Calculations on a Si dangling bond (backed by three N) with added SH near the interface of Si3N4 on the polar faces of GaN (1.0 Å into the amorphous Si3N4 from interface 2, the N face, (000-1), of GaN against Si3N4) with HSE (remark: one site in one model; shallow levels aren't counted; a lower structure may be missing; the passivant also bonds to other atoms; the passivant doesn't stay bonded at the defect; the defect moves or rebonds away from this site; a nearby site is lower; a lower state of another sort isn't counted) yield an equilibrium charge state with EF = E_VBM of GaN of 4 e and a most stable defect charge when the Fermi energy is at the bottom of the GaN conduction band of 0.00 e.
Calculations on an O vacancy near the interface of Al2O3 on GaN(0001) (1.1 Å into the amorphous Al2O3 from interface 2, the N face, (000-1), of GaN against Al2O3) with HISS (remark: one site in one model; shallow levels aren't counted; a nearby site is lower; a lower state of another sort isn't counted; the defect moves or rebonds away from this site; a lower structure may be missing) yield an equilibrium charge state with EF = E_VBM of GaN of 2 e and a most stable defect charge when the Fermi energy is at the bottom of the GaN conduction band of 0.00 e.
Calculations on interstitial H near the interface of SiO2 on the polar faces of GaN (1.2 Å into the GaN from interface 1, the Ga face, (0001), of GaN against SiO2, bonded to 1 N at charge +1, bonded to 1 Ga at charge -1) with HISS (remark: one site in one model; shallow levels aren't counted; its depth differs with its charge) yield an equilibrium charge state with EF = E_VBM of GaN of 1 e and a most stable defect charge when the Fermi energy is at the bottom of the GaN conduction band of -1 e.
Calculations on an N dangling bond (backed by three Ga) near the interface of HfO2 on GaN(0001) (1.3 Å into the GaN from interface 2, the N face, (000-1), of GaN against HfO2) with HSE (remark: one site in one model; shallow levels aren't counted) yield an equilibrium charge state with EF = E_VBM of GaN of 0.00 e.